Simulation summary

When aluminium tetraoxycarbide (Al4CO4) (space group Cmc21) is calculated with GW (G0W0 from HSE06), the calculated width of the largest electronic gap close to EF is 6.340 eV and the calculated occupied-unoccupied gap is 6.340 eV.
When a Ba_Sr center (9-fold site) in Cu2Sr3O7 (space group I4/mmm) (substituted fraction x = 1/12) is calculated with TM (remark: doubtful: it includes the strain energy of another functional's geometry), the substitution energy is 0.3 eV.
When a neutral V_Rh center in Ga6RhSr (space group P4/mmm) (32-site supercell, all Δμ = 0 relative to the elemental phases) is calculated with HSE06 (remark: doubtful: it includes the strain energy of another functional's geometry), the formation energy is 2.6 eV.
We ran r2SCAN on AlZnCuBa (space group R3m) and found that its density of states N(E) averaged over approximately EF ± 0.4 eV is 0.525 states/eV per atom.